Simulation summary

## near-interfacial V_O defect with one Se atom added, a-SiO2 on a-InGaZnO4, model #2, 0.5 Å from interface 1 on the amorphous InGaZnO4 side
DFT (r2SCAN) results
remark: one site in one model; includes a wider rearrangement of the stack; not checked against measurements
binding energy (positive if bound) relative to a free Se atom (charge +1 before and after): 3.38 eV
binding energy (positive if bound) relative to a free Se atom (charge 0 before and after): 4.63 eV